Calculated properties

- YNi2Ge2 (space group I4/mmm), neutral hydrogen at an interstitial site, relative to the pure elements, supercell of 25 atoms: GGA-PBE E_form 0.26 eV
- B2 NiAl, (1 1 0) face, 6.1 Å thick: GGA-PBE (remark: doubtful: it includes the strain energy of another functional's geometry) surface energy γ 1.54 J/m^2